compound & system & functional & remark & r(Cl-B) [Å] & Cl(adsorbate)-Ge(surface) bond distance [Å] & z coordinate relative to the highest non-hydrogen atom of the slab without adsorbate [Å] \\
\hline
bare Ge(100), with buckled dimers (p(2×2)) & Cl atom (bonded to B, and to Ge of the surface) of intact adsorbed BCl3, coverage 0.78 per nm² & r²SCAN+rVV10 & partly dissociated, with a bond stretched by over 18%; at best metastable, as a reacted form is lower & 2.13 & 2.43 & 1.5 \\